Relaxed structures from a DFT study of an adlayer of N(CH3)3 on Al-terminated D023-ZrAl3(110)

They can include metastable forms and reference structures, such as a clean host or a free molecule. Learned potentials proposed many of the starting structures, and made any amorphous part.

A slab (Al66C3H9NZr18), relaxed in rev-vdW-DF2 with the first 48 atoms held:
97
Lattice="12.1265 0 0 -0.2084 12.1247 0 0 0 25" pbc="T T F"
Al 6.063 0 6
Al 0.993 1.01 6
Al 8.05 2.021 6
Al 2.979 3.031 6
Al 10.036 4.042 6
Al 4.966 5.052 6
Al -0.104 6.062 6
Al 6.952 7.073 6
Al 1.882 8.083 6
Al 8.938 9.094 6
Al 3.869 10.104 6
Al 10.925 11.114 6
Al 3.529 0.505 7.417
Zr 10.662 1.439 7.417
Zr 5.437 2.602 7.417
Al 0.444 3.537 7.417
Al 7.502 4.546 7.417
Zr 2.508 5.481 7.417
Zr 9.41 6.644 7.417
Al 4.416 7.579 7.417
Al 11.474 8.588 7.417
Zr 6.481 9.523 7.417
Zr 1.256 10.685 7.417
Al 8.389 11.62 7.417
Al 6.063 0 8.834
Al 0.993 1.01 8.834
Al 8.05 2.021 8.834
Al 2.979 3.031 8.834
Al 10.036 4.042 8.834
Al 4.966 5.052 8.834
Al -0.104 6.062 8.834
Al 6.952 7.073 8.834
Al 1.882 8.083 8.834
Al 8.938 9.094 8.834
Al 3.869 10.104 8.834
Al 10.925 11.114 8.834
Zr 3.451 0.581 10.25
Al 10.584 1.516 10.25
Al 5.515 2.525 10.25
Zr 0.522 3.46 10.25
Zr 7.423 4.623 10.25
Al 2.43 5.558 10.25
Al 9.488 6.567 10.25
Zr 4.495 7.502 10.25
Zr 11.396 8.665 10.25
Al 6.403 9.599 10.25
Al 1.334 10.608 10.25
Zr 8.467 11.543 10.25
Al 8.052 2.021 11.586
Al 10.036 4.04 11.588
Al 12.019 6.067 11.587
Al 1.882 8.086 11.586
Al 3.866 10.104 11.587
Al 5.859 12.122 11.587
Al 1.008 1.026 11.72
Al 2.981 3.033 11.693
Al 4.985 5.071 11.723
Al 6.939 7.059 11.722
Al 8.951 9.106 11.721
Al 10.916 11.106 11.705
Zr 5.457 2.591 13.042
Zr 2.497 5.501 13.042
Zr 9.415 6.631 13.048
Zr 6.468 9.527 13.047
Zr 10.661 1.441 13.056
Zr 1.257 10.685 13.058
Al 3.435 0.585 13.447
Al 0.526 3.446 13.444
Al 7.441 4.605 13.411
Al 4.476 7.519 13.411
Al 11.414 8.636 13.398
Al 8.44 11.561 13.399
Al 8.059 2.017 14.238
Al 10.042 4.038 14.234
Al 12.02 6.055 14.235
Al 1.878 8.093 14.238
Al 3.865 10.111 14.233
Al 5.847 12.122 14.235
Al 3.016 3.068 14.457
Al 4.982 5.069 14.545
Al 6.938 7.058 14.545
Al 8.944 9.099 14.53
Al 10.896 11.084 14.477
Al 0.965 0.988 14.683
N 1.036 1.075 16.841
H 3.14 1.358 16.856
H 11.863 2.743 16.936
H 1.471 3.154 16.864
H 2.396 11.783 16.953
H 11.163 0.436 17.126
H 0.051 11.251 17.14
C 2.393 0.681 17.295
C 0.736 2.457 17.291
C 0.048 0.158 17.455
H 2.453 0.728 18.396
H 0.772 2.513 18.393
H 0.107 0.223 18.556

A slab (Al66C3H9NZr18), relaxed in rev-vdW-DF2 with the first 48 atoms held:
97
Lattice="12.1265 0 0 -0.2084 12.1247 0 0 0 25" pbc="T T F"
Al 6.063 0 6
Al 0.993 1.01 6
Al 8.05 2.021 6
Al 2.979 3.031 6
Al 10.036 4.042 6
Al 4.966 5.052 6
Al -0.104 6.062 6
Al 6.952 7.073 6
Al 1.882 8.083 6
Al 8.938 9.094 6
Al 3.869 10.104 6
Al 10.925 11.114 6
Al 3.529 0.505 7.417
Zr 10.662 1.439 7.417
Zr 5.437 2.602 7.417
Al 0.444 3.537 7.417
Al 7.502 4.546 7.417
Zr 2.508 5.481 7.417
Zr 9.41 6.644 7.417
Al 4.416 7.579 7.417
Al 11.474 8.588 7.417
Zr 6.481 9.523 7.417
Zr 1.256 10.685 7.417
Al 8.389 11.62 7.417
Al 6.063 0 8.834
Al 0.993 1.01 8.834
Al 8.05 2.021 8.834
Al 2.979 3.031 8.834
Al 10.036 4.042 8.834
Al 4.966 5.052 8.834
Al -0.104 6.062 8.834
Al 6.952 7.073 8.834
Al 1.882 8.083 8.834
Al 8.938 9.094 8.834
Al 3.869 10.104 8.834
Al 10.925 11.114 8.834
Zr 3.451 0.581 10.25
Al 10.584 1.516 10.25
Al 5.515 2.525 10.25
Zr 0.522 3.46 10.25
Zr 7.423 4.623 10.25
Al 2.43 5.558 10.25
Al 9.488 6.567 10.25
Zr 4.495 7.502 10.25
Zr 11.396 8.665 10.25
Al 6.403 9.599 10.25
Al 1.334 10.608 10.25
Zr 8.467 11.543 10.25
Al 8.052 2.016 11.587
Al 10.036 4.043 11.588
Al 12.019 6.062 11.586
Al 1.878 8.086 11.587
Al 3.871 10.104 11.587
Al 5.855 12.122 11.587
Al 1.007 1.024 11.722
Al 2.96 3.012 11.723
Al 4.964 5.051 11.693
Al 6.937 7.057 11.72
Al 8.947 9.102 11.705
Al 10.912 11.101 11.721
Zr 10.657 1.452 13.048
Zr 5.448 2.582 13.042
Zr 2.488 5.493 13.042
Zr 1.268 10.68 13.047
Zr 9.411 6.642 13.056
Zr 6.48 9.523 13.058
Al 3.469 0.564 13.411
Al 0.504 3.478 13.411
Al 7.419 4.637 13.444
Al 4.51 7.498 13.447
Al 11.423 8.647 13.399
Al 8.449 11.572 13.398
Al 8.052 2.028 14.235
Al 10.03 4.045 14.234
Al 12.012 6.066 14.238
Al 1.889 8.086 14.235
Al 3.871 10.097 14.233
Al 5.858 12.115 14.238
Al 1.008 1.025 14.545
Al 2.963 3.014 14.545
Al 4.928 5.016 14.457
Al 8.966 9.124 14.477
Al 10.919 11.109 14.53
Al 6.98 7.095 14.684
N 6.906 7.01 16.843
H 6.437 4.938 16.87
H 8.178 5.32 16.939
H 4.797 6.762 16.855
H 5.361 8.452 16.954
H 8.915 7.619 17.126
H 7.711 8.946 17.144
C 7.184 5.624 17.295
C 5.554 7.426 17.296
C 7.909 7.911 17.457
H 7.148 5.57 18.397
H 5.492 7.379 18.397
H 7.85 7.845 18.558

A slab (Al66C3H9NZr18), relaxed in rev-vdW-DF2 with the first 48 atoms held:
97
Lattice="12.1265 0 0 -0.2084 12.1247 0 0 0 25" pbc="T T F"
Al 6.063 0 6
Al 0.993 1.01 6
Al 8.05 2.021 6
Al 2.979 3.031 6
Al 10.036 4.042 6
Al 4.966 5.052 6
Al -0.104 6.062 6
Al 6.952 7.073 6
Al 1.882 8.083 6
Al 8.938 9.094 6
Al 3.869 10.104 6
Al 10.925 11.114 6
Al 3.529 0.505 7.417
Zr 10.662 1.439 7.417
Zr 5.437 2.602 7.417
Al 0.444 3.537 7.417
Al 7.502 4.546 7.417
Zr 2.508 5.481 7.417
Zr 9.41 6.644 7.417
Al 4.416 7.579 7.417
Al 11.474 8.588 7.417
Zr 6.481 9.523 7.417
Zr 1.256 10.685 7.417
Al 8.389 11.62 7.417
Al 6.063 0 8.834
Al 0.993 1.01 8.834
Al 8.05 2.021 8.834
Al 2.979 3.031 8.834
Al 10.036 4.042 8.834
Al 4.966 5.052 8.834
Al -0.104 6.062 8.834
Al 6.952 7.073 8.834
Al 1.882 8.083 8.834
Al 8.938 9.094 8.834
Al 3.869 10.104 8.834
Al 10.925 11.114 8.834
Zr 3.451 0.581 10.25
Al 10.584 1.516 10.25
Al 5.515 2.525 10.25
Zr 0.522 3.46 10.25
Zr 7.423 4.623 10.25
Al 2.43 5.558 10.25
Al 9.488 6.567 10.25
Zr 4.495 7.502 10.25
Zr 11.396 8.665 10.25
Al 6.403 9.599 10.25
Al 1.334 10.608 10.25
Zr 8.467 11.543 10.25
Al 6.065 0 11.635
Al 8.049 2.022 11.561
Al 10.037 4.043 11.585
Al -0.105 6.062 11.585
Al 1.88 8.082 11.585
Al 3.867 10.102 11.555
Al 1.009 1.025 11.724
Al 2.971 3.015 11.722
Al 4.979 5.062 11.72
Al 6.939 7.061 11.719
Al 8.949 9.111 11.724
Al 10.91 11.101 11.722
Zr 10.658 1.447 13.046
Zr 2.499 5.486 13.047
Zr 9.418 6.639 13.048
Zr 6.466 9.528 13.046
Zr 1.258 10.679 13.047
Zr 5.455 2.592 13.051
Al 3.499 0.552 13.431
Al 0.507 3.475 13.41
Al 7.436 4.622 13.409
Al 4.483 7.502 13.413
Al 11.406 8.653 13.416
Al 8.419 11.576 13.402
Al 8.057 2.047 14.178
Al 10.04 4.045 14.234
Al -0.105 6.063 14.234
Al 1.877 8.08 14.232
Al 3.855 10.079 14.168
Al 5.863 12.108 14.444
Al 1.009 1.019 14.549
Al 2.969 3.02 14.537
Al 4.973 5.051 14.545
Al 6.946 7.071 14.544
Al 8.941 9.112 14.547
Al 10.902 11.109 14.549
N 5.911 12.07 16.628
H 5.99 9.953 16.745
H 7.942 11.456 16.679
H 4.244 0.914 16.81
H 7.895 1.099 16.778
H 5.65 2.007 16.756
H 4.35 10.655 16.87
C 7.513 0.121 17.103
C 5.28 1.051 17.15
C 5.403 10.784 17.161
H 7.545 0.073 18.206
H 5.31 1.062 18.254
H 5.472 10.781 18.263

A slab (Al66C3H9NZr18), relaxed in rev-vdW-DF2 with the first 48 atoms held:
97
Lattice="12.1265 0 0 -0.2084 12.1247 0 0 0 25" pbc="T T F"
Al 6.063 0 6
Al 0.993 1.01 6
Al 8.05 2.021 6
Al 2.979 3.031 6
Al 10.036 4.042 6
Al 4.966 5.052 6
Al -0.104 6.062 6
Al 6.952 7.073 6
Al 1.882 8.083 6
Al 8.938 9.094 6
Al 3.869 10.104 6
Al 10.925 11.114 6
Al 3.529 0.505 7.417
Zr 10.662 1.439 7.417
Zr 5.437 2.602 7.417
Al 0.444 3.537 7.417
Al 7.502 4.546 7.417
Zr 2.508 5.481 7.417
Zr 9.41 6.644 7.417
Al 4.416 7.579 7.417
Al 11.474 8.588 7.417
Zr 6.481 9.523 7.417
Zr 1.256 10.685 7.417
Al 8.389 11.62 7.417
Al 6.063 0 8.834
Al 0.993 1.01 8.834
Al 8.05 2.021 8.834
Al 2.979 3.031 8.834
Al 10.036 4.042 8.834
Al 4.966 5.052 8.834
Al -0.104 6.062 8.834
Al 6.952 7.073 8.834
Al 1.882 8.083 8.834
Al 8.938 9.094 8.834
Al 3.869 10.104 8.834
Al 10.925 11.114 8.834
Zr 3.451 0.581 10.25
Al 10.584 1.516 10.25
Al 5.515 2.525 10.25
Zr 0.522 3.46 10.25
Zr 7.423 4.623 10.25
Al 2.43 5.558 10.25
Al 9.488 6.567 10.25
Zr 4.495 7.502 10.25
Zr 11.396 8.665 10.25
Al 6.403 9.599 10.25
Al 1.334 10.608 10.25
Zr 8.467 11.543 10.25
Al 8.052 2.021 11.586
Al 10.036 4.04 11.588
Al 12.019 6.067 11.587
Al 1.882 8.086 11.587
Al 3.866 10.104 11.587
Al 5.859 12.122 11.587
Al 1.008 1.026 11.72
Al 2.981 3.032 11.693
Al 4.985 5.071 11.723
Al 6.939 7.059 11.722
Al 8.951 9.107 11.721
Al 10.917 11.106 11.705
Zr 5.457 2.591 13.042
Zr 2.497 5.501 13.042
Zr 9.415 6.631 13.048
Zr 6.468 9.527 13.047
Zr 10.661 1.441 13.056
Zr 1.257 10.685 13.058
Al 3.434 0.586 13.448
Al 0.525 3.446 13.442
Al 7.441 4.605 13.411
Al 4.476 7.519 13.411
Al 11.415 8.636 13.397
Al 8.44 11.56 13.399
Al 8.059 2.017 14.238
Al 10.042 4.038 14.234
Al 12.02 6.055 14.236
Al 1.879 8.093 14.238
Al 3.866 10.111 14.233
Al 5.847 12.122 14.235
Al 3.016 3.068 14.457
Al 4.982 5.069 14.545
Al 6.938 7.058 14.545
Al 8.944 9.099 14.53
Al 10.897 11.084 14.477
Al 0.964 0.989 14.683
N 1.032 1.079 16.842
H 3.137 1.354 16.86
H 11.864 2.752 16.931
H 1.474 3.157 16.863
H 2.387 11.782 16.959
H 11.156 0.446 17.123
H 0.041 11.258 17.145
C 2.387 0.681 17.299
C 0.735 2.463 17.289
C 0.039 0.166 17.456
H 2.446 0.729 18.401
H 0.77 2.521 18.391
H 0.096 0.234 18.557

A slab (Al66C3H9NZr18), relaxed in rev-vdW-DF2 with the first 48 atoms held:
97
Lattice="12.1265 0 0 -0.2084 12.1247 0 0 0 25" pbc="T T F"
Al 6.063 0 6
Al 0.993 1.01 6
Al 8.05 2.021 6
Al 2.979 3.031 6
Al 10.036 4.042 6
Al 4.966 5.052 6
Al -0.104 6.062 6
Al 6.952 7.073 6
Al 1.882 8.083 6
Al 8.938 9.094 6
Al 3.869 10.104 6
Al 10.925 11.114 6
Al 3.529 0.505 7.417
Zr 10.662 1.439 7.417
Zr 5.437 2.602 7.417
Al 0.444 3.537 7.417
Al 7.502 4.546 7.417
Zr 2.508 5.481 7.417
Zr 9.41 6.644 7.417
Al 4.416 7.579 7.417
Al 11.474 8.588 7.417
Zr 6.481 9.523 7.417
Zr 1.256 10.685 7.417
Al 8.389 11.62 7.417
Al 6.063 0 8.834
Al 0.993 1.01 8.834
Al 8.05 2.021 8.834
Al 2.979 3.031 8.834
Al 10.036 4.042 8.834
Al 4.966 5.052 8.834
Al -0.104 6.062 8.834
Al 6.952 7.073 8.834
Al 1.882 8.083 8.834
Al 8.938 9.094 8.834
Al 3.869 10.104 8.834
Al 10.925 11.114 8.834
Zr 3.451 0.581 10.25
Al 10.584 1.516 10.25
Al 5.515 2.525 10.25
Zr 0.522 3.46 10.25
Zr 7.423 4.623 10.25
Al 2.43 5.558 10.25
Al 9.488 6.567 10.25
Zr 4.495 7.502 10.25
Zr 11.396 8.665 10.25
Al 6.403 9.599 10.25
Al 1.334 10.608 10.25
Zr 8.467 11.543 10.25
Al 6.063 0 11.559
Al 8.05 2.02 11.635
Al 10.038 4.043 11.557
Al -0.103 6.065 11.585
Al 1.882 8.084 11.585
Al 3.867 10.103 11.586
Al 1.004 1.023 11.718
Al 2.969 3.018 11.72
Al 4.982 5.061 11.722
Al 6.938 7.057 11.724
Al 8.952 9.108 11.722
Al 10.908 11.103 11.725
Zr 10.657 1.454 13.045
Zr 2.503 5.49 13.047
Zr 9.416 6.642 13.047
Zr 6.474 9.527 13.046
Zr 1.26 10.677 13.048
Zr 5.448 2.585 13.051
Al 3.452 0.569 13.409
Al 0.521 3.472 13.413
Al 7.454 4.575 13.428
Al 4.48 7.516 13.41
Al 11.407 8.654 13.416
Al 8.434 11.591 13.404
Al 10.059 4.056 14.171
Al -0.101 6.068 14.232
Al 1.882 8.084 14.234
Al 3.866 10.099 14.234
Al 5.828 12.117 14.175
Al 8.067 2.012 14.443
Al 0.995 1.016 14.543
Al 2.981 3.024 14.545
Al 4.978 5.062 14.537
Al 6.944 7.056 14.548
Al 10.906 11.111 14.548
Al 8.943 9.116 14.55
N 8.121 1.964 16.627
H 10.215 1.641 16.719
H 8.279 11.998 16.69
H 6.763 0.343 16.808
H 6.129 2.668 16.769
H 9.714 3.348 16.85
H 7.378 3.941 16.792
C 7.786 0.605 17.116
C 9.463 2.319 17.145
C 7.126 2.932 17.148
H 7.843 0.576 18.218
H 9.469 2.25 18.247
H 7.125 2.918 18.252

A slab (Al66C6H18N2Zr18), relaxed in rev-vdW-DF2 with the first 48 atoms held:
110
Lattice="12.1265 0 0 -0.2084 12.1247 0 0 0 25" pbc="T T F"
Al 6.063 0 6
Al 0.993 1.01 6
Al 8.05 2.021 6
Al 2.979 3.031 6
Al 10.036 4.042 6
Al 4.966 5.052 6
Al -0.104 6.062 6
Al 6.952 7.073 6
Al 1.882 8.083 6
Al 8.938 9.094 6
Al 3.869 10.104 6
Al 10.925 11.114 6
Al 3.529 0.505 7.417
Zr 10.662 1.439 7.417
Zr 5.437 2.602 7.417
Al 0.444 3.537 7.417
Al 7.502 4.546 7.417
Zr 2.508 5.481 7.417
Zr 9.41 6.644 7.417
Al 4.416 7.579 7.417
Al 11.474 8.588 7.417
Zr 6.481 9.523 7.417
Zr 1.256 10.685 7.417
Al 8.389 11.62 7.417
Al 6.063 0 8.834
Al 0.993 1.01 8.834
Al 8.05 2.021 8.834
Al 2.979 3.031 8.834
Al 10.036 4.042 8.834
Al 4.966 5.052 8.834
Al -0.104 6.062 8.834
Al 6.952 7.073 8.834
Al 1.882 8.083 8.834
Al 8.938 9.094 8.834
Al 3.869 10.104 8.834
Al 10.925 11.114 8.834
Zr 3.451 0.581 10.25
Al 10.584 1.516 10.25
Al 5.515 2.525 10.25
Zr 0.522 3.46 10.25
Zr 7.423 4.623 10.25
Al 2.43 5.558 10.25
Al 9.488 6.567 10.25
Zr 4.495 7.502 10.25
Zr 11.396 8.665 10.25
Al 6.403 9.599 10.25
Al 1.334 10.608 10.25
Zr 8.467 11.543 10.25
Al 8.051 2.024 11.589
Al 10.036 4.042 11.589
Al 12.017 6.067 11.589
Al 1.886 8.084 11.589
Al 3.869 10.104 11.589
Al 5.86 12.119 11.589
Al 1.012 1.03 11.717
Al 2.982 3.034 11.688
Al 4.986 5.072 11.722
Al 6.943 7.064 11.703
Al 8.952 9.107 11.718
Al 10.928 11.118 11.685
Zr 5.457 2.586 13.037
Zr 2.491 5.5 13.037
Zr 10.659 1.452 13.055
Zr 9.408 6.636 13.053
Zr 6.474 9.52 13.053
Zr 1.268 10.682 13.055
Al 3.444 0.58 13.431
Al 0.521 3.454 13.432
Al 7.444 4.59 13.39
Al 4.462 7.522 13.39
Al 11.383 8.654 13.426
Al 8.457 11.53 13.426
Al 8.057 2.009 14.241
Al 10.037 4.048 14.239
Al 12.017 6.063 14.236
Al 1.87 8.091 14.241
Al 3.875 10.106 14.239
Al 5.855 12.119 14.236
Al 3.014 3.067 14.438
Al 10.937 11.127 14.415
Al 4.978 5.064 14.532
Al 6.915 7.035 14.471
Al 0.984 1.002 14.664
Al 8.901 9.055 14.653
N 1.107 1.128 16.841
H 3.198 1.491 16.813
H 1.459 3.221 16.817
N 8.953 9.107 16.832
H 11.043 9.453 16.792
H 9.256 11.203 16.79
H 11.871 2.743 16.93
H 2.522 11.899 16.93
H 10.567 7.747 16.953
H 7.561 10.691 16.952
H 8.265 7.126 17.124
H 6.987 8.379 17.123
H 11.272 0.424 17.166
H 0.209 11.285 17.164
C 2.486 0.79 17.271
C 0.761 2.503 17.273
C 10.327 8.771 17.273
C 8.589 10.473 17.272
C 8.011 8.145 17.447
C 0.17 0.183 17.481
H 2.565 0.848 18.372
H 0.817 2.581 18.374
H 10.408 8.851 18.372
H 8.668 10.556 18.371
H 8.073 8.209 18.548
H 0.246 0.258 18.582

A slab (Al66C6H18N2Zr18), relaxed in rev-vdW-DF2 with the first 48 atoms held:
110
Lattice="12.1265 0 0 -0.2084 12.1247 0 0 0 25" pbc="T T F"
Al 6.063 0 6
Al 0.993 1.01 6
Al 8.05 2.021 6
Al 2.979 3.031 6
Al 10.036 4.042 6
Al 4.966 5.052 6
Al -0.104 6.062 6
Al 6.952 7.073 6
Al 1.882 8.083 6
Al 8.938 9.094 6
Al 3.869 10.104 6
Al 10.925 11.114 6
Al 3.529 0.505 7.417
Zr 10.662 1.439 7.417
Zr 5.437 2.602 7.417
Al 0.444 3.537 7.417
Al 7.502 4.546 7.417
Zr 2.508 5.481 7.417
Zr 9.41 6.644 7.417
Al 4.416 7.579 7.417
Al 11.474 8.588 7.417
Zr 6.481 9.523 7.417
Zr 1.256 10.685 7.417
Al 8.389 11.62 7.417
Al 6.063 0 8.834
Al 0.993 1.01 8.834
Al 8.05 2.021 8.834
Al 2.979 3.031 8.834
Al 10.036 4.042 8.834
Al 4.966 5.052 8.834
Al -0.104 6.062 8.834
Al 6.952 7.073 8.834
Al 1.882 8.083 8.834
Al 8.938 9.094 8.834
Al 3.869 10.104 8.834
Al 10.925 11.114 8.834
Zr 3.451 0.581 10.25
Al 10.584 1.516 10.25
Al 5.515 2.525 10.25
Zr 0.522 3.46 10.25
Zr 7.423 4.623 10.25
Al 2.43 5.558 10.25
Al 9.488 6.567 10.25
Zr 4.495 7.502 10.25
Zr 11.396 8.665 10.25
Al 6.403 9.599 10.25
Al 1.334 10.608 10.25
Zr 8.467 11.543 10.25
Al 8.055 2.017 11.588
Al 10.036 4.042 11.59
Al 12.017 6.066 11.588
Al 1.878 8.089 11.588
Al 3.868 10.104 11.59
Al 5.859 12.119 11.588
Al 1.008 1.025 11.717
Al 2.974 3.026 11.693
Al 4.971 5.057 11.693
Al 6.938 7.058 11.717
Al 8.947 9.103 11.705
Al 10.916 11.105 11.705
Zr 5.46 2.58 13.036
Zr 2.485 5.503 13.036
Zr 10.663 1.447 13.055
Zr 9.408 6.637 13.056
Zr 6.474 9.521 13.055
Zr 1.262 10.687 13.056
Al 3.441 0.58 13.438
Al 0.52 3.452 13.436
Al 7.425 4.632 13.438
Al 4.503 7.503 13.436
Al 11.426 8.636 13.381
Al 8.438 11.572 13.381
Al 8.061 2.023 14.239
Al 10.036 4.042 14.234
Al 12.011 6.06 14.24
Al 1.884 8.095 14.24
Al 3.868 10.104 14.234
Al 5.853 12.113 14.239
Al 3.005 3.058 14.453
Al 4.94 5.025 14.453
Al 8.964 9.119 14.464
Al 10.9 11.088 14.464
Al 0.971 0.991 14.667
Al 6.971 7.095 14.667
N 1.038 1.069 16.843
N 6.894 7.027 16.843
H 3.131 1.412 16.856
H 11.817 2.697 16.932
H 1.411 3.158 16.854
H 6.602 4.925 16.855
H 8.303 5.453 16.944
H 4.815 6.603 16.855
H 5.234 8.335 16.933
H 2.436 11.823 16.944
H 11.185 0.375 17.121
H 8.845 7.796 17.13
H 7.541 9.022 17.121
H 0.107 11.225 17.13
C 2.405 0.713 17.294
C 0.698 2.442 17.289
C 7.284 5.669 17.293
C 5.514 7.333 17.29
C 0.076 0.124 17.452
C 7.816 8.011 17.452
H 2.465 0.755 18.396
H 0.735 2.504 18.391
H 7.243 5.607 18.395
H 5.453 7.295 18.392
H 0.132 0.186 18.554
H 7.756 7.953 18.554

A slab (Al66C6H18N2Zr18), relaxed in rev-vdW-DF2 with the first 48 atoms held:
110
Lattice="12.1265 0 0 -0.2084 12.1247 0 0 0 25" pbc="T T F"
Al 6.063 0 6
Al 0.993 1.01 6
Al 8.05 2.021 6
Al 2.979 3.031 6
Al 10.036 4.042 6
Al 4.966 5.052 6
Al -0.104 6.062 6
Al 6.952 7.073 6
Al 1.882 8.083 6
Al 8.938 9.094 6
Al 3.869 10.104 6
Al 10.925 11.114 6
Al 3.529 0.505 7.417
Zr 10.662 1.439 7.417
Zr 5.437 2.602 7.417
Al 0.444 3.537 7.417
Al 7.502 4.546 7.417
Zr 2.508 5.481 7.417
Zr 9.41 6.644 7.417
Al 4.416 7.579 7.417
Al 11.474 8.588 7.417
Zr 6.481 9.523 7.417
Zr 1.256 10.685 7.417
Al 8.389 11.62 7.417
Al 6.063 0 8.834
Al 0.993 1.01 8.834
Al 8.05 2.021 8.834
Al 2.979 3.031 8.834
Al 10.036 4.042 8.834
Al 4.966 5.052 8.834
Al -0.104 6.062 8.834
Al 6.952 7.073 8.834
Al 1.882 8.083 8.834
Al 8.938 9.094 8.834
Al 3.869 10.104 8.834
Al 10.925 11.114 8.834
Zr 3.451 0.581 10.25
Al 10.584 1.516 10.25
Al 5.515 2.525 10.25
Zr 0.522 3.46 10.25
Zr 7.423 4.623 10.25
Al 2.43 5.558 10.25
Al 9.488 6.567 10.25
Zr 4.495 7.502 10.25
Zr 11.396 8.665 10.25
Al 6.403 9.599 10.25
Al 1.334 10.608 10.25
Zr 8.467 11.543 10.25
Al 8.051 2.024 11.589
Al 10.036 4.041 11.589
Al 12.017 6.067 11.589
Al 1.886 8.084 11.589
Al 3.869 10.104 11.59
Al 5.86 12.12 11.589
Al 1.013 1.03 11.717
Al 2.982 3.035 11.688
Al 4.986 5.072 11.722
Al 6.943 7.064 11.703
Al 8.952 9.108 11.718
Al 10.928 11.118 11.685
Zr 5.457 2.586 13.037
Zr 2.491 5.501 13.037
Zr 10.659 1.452 13.056
Zr 9.408 6.636 13.053
Zr 6.473 9.521 13.053
Zr 1.269 10.681 13.053
Al 3.446 0.58 13.428
Al 0.521 3.453 13.436
Al 7.444 4.59 13.39
Al 4.461 7.522 13.39
Al 11.382 8.655 13.428
Al 8.456 11.531 13.425
Al 8.057 2.009 14.242
Al 10.038 4.048 14.239
Al 12.016 6.063 14.236
Al 1.869 8.091 14.241
Al 3.875 10.105 14.24
Al 5.855 12.12 14.236
Al 3.013 3.068 14.438
Al 10.936 11.129 14.416
Al 4.978 5.064 14.532
Al 6.915 7.035 14.471
Al 0.992 0.996 14.664
Al 8.899 9.056 14.652
N 1.132 1.104 16.842
H 3.18 1.665 16.829
H 1.287 3.219 16.818
N 8.945 9.114 16.831
H 11.029 9.496 16.8
H 9.208 11.217 16.785
H 7.523 10.672 16.946
H 2.669 12.034 16.901
H 11.753 2.585 16.96
H 10.581 7.782 16.957
H 8.291 7.122 17.122
H 6.991 8.353 17.119
H 0.42 11.203 17.148
H 11.372 0.219 17.173
C 2.536 0.888 17.267
C 0.666 2.44 17.285
C 10.323 8.802 17.277
C 8.555 10.475 17.267
C 8.018 8.137 17.444
C 0.29 0.07 17.479
H 2.609 0.925 18.368
H 0.733 2.522 18.385
H 10.398 8.882 18.377
H 8.631 10.562 18.366
H 8.076 8.202 18.546
H 0.366 0.141 18.58
